First-principles data

formula & space group & case & theory & remark & smallest-magnitude principal value of the ¹⁷⁷Hf hyperfine tensor [MHz] & ¹⁷⁷Hf principal hyperfine coupling constant (middle by magnitude) [MHz] & ¹⁷⁷Hf A-tensor eigenvalue of largest magnitude [MHz] \\
\hline
HfO2 & Pca21 & hafnium monovacancy (VHf), charge -1, spin 1/2, about C1 symmetry, nucleus: Hf with 7 O at 2.08 to 2.29 Å, 2.97 Å from the atom with the most spin & HSE06 & the state is in doubt; the electron may be partly the host's own; the isotropic part lacks core polarization & 22.3 & 22.6 & 33.9 \\